First-principles data

formula	symmetry	system	observed	method	remark	electron band mass [m_0]
Cs2SrPbCl6	P4/mmm	-	-	DFT-PBE	-	0.35
PbBi2Te4	-	sheet	-	PBEsol+SOC	-	0.11
YAlTaNbO8	P2	cell parameters taken from YScTaNbO8	-	DFT-r2SCAN	doubtful	3.71
ScGa2AlO6	Cm	+1.5% biaxial strain in (100), no Poisson relaxation	-	DFT-PBE	-	0.34
21R-silicon carbide	-	biaxially strained by -1.6% in the (0001) plane	unstrained SiC (alpha, wurtzite, P63mc): electron mass 0.6 m_e (300 K)	GFN1-xTB (tight binding)	-	0.57
ordered Sc0.25Al0.75N	P-43m	-	-	rVV10	-	0.74
YSc2In2N5	R3m	-	-	DFT-PBE	-	0.36
calcium cyanamide (CaCN2)	R-3m	-	-	GLLB-SC	-	0.61
MnBiSbTe4	-	sheet, +2.4% biaxial strain in its plane	-	DFT-PBE	-	0.10
Y2GeSiO7	Cm	-	-	DFT-r2SCAN	-	0.48
ScVAs2Br2	Pm	-	-	PBE+D3(BJ)	doubtful	2.04
ordered LiTa0.5Nb0.5O3	C2	uniaxially strained by +1.2% along [010]	-	DFT-PBEsol	-	1.89
Pb2BiTaO6	Amm2	-	-	DFT-r2SCAN	-	0.56
otavite (cadmium carbonate)	-	-	-	DFT-PBEsol	-	0.58
spinel CdRh2O4	-	cell parameters taken from ZnRh2O4	-	DFT-r2SCAN	-	0.53
Cs2TlBiBr6	Fm-3m	biaxially strained by -0.8% in the (001) plane	-	DFT-PBE	-	0.24
LiAgCO3	Cc	-	-	LAK	-	0.63
Hf3Si3N8	C2	-	-	GLLB-SC	-	0.69
lead selenite (PbSeO3)	-	2D sheet, +0.75% in-plane biaxial strain	-	DFT-PBEsol	-	1.06
ordered W0.5Mo0.5STe	Cm	+1.5% biaxial strain in (100), no Poisson relaxation	-	r²SCAN+D3(BJ)	-	0.55
ordered Ga0.5Al0.5N	Pmc21	-	-	DFT-PBE	-	0.24
tin disulfide (SnS2)	I4/m	uniaxially strained by +1.5% along [001]	-	GLLB-SC	-	0.20
HfSiC2	R3m	-	-	SCAN	doubtful	0.60
PbTi2SnO6	P4/mmm	-	-	DFT-PBEsol	doubtful	0.64
GeSi2O6	C2	uniaxially strained by +2% along [001]	-	DFT-PBE	-	0.64
ZnSnO3	C2/m	+2% uniaxial strain along [010], other dimensions held	-	DFT-PBEsol	-	0.16
BiAlO3	I4/mcm	cell parameters taken from InAlO3	-	DFT-PBE	-	0.24
InGaO3 II	-	cell parameters taken from LuGaO3	-	LAK	-	0.23
ordered Ga0.5Al0.5P	P3m1	-	-	DFT (LDA)	doubtful	0.18
GaAl3N4	Pm	-2% biaxial strain in the (010) plane	-	DFT-r2SCAN	-	0.30
h-boron nitride	P63/mmc	biaxially strained by -2% in the (0001) plane	-	DFT-r2SCAN	-	0.55
Ga4TeSeS2	R3m	-	-	PBE+D4	-	0.13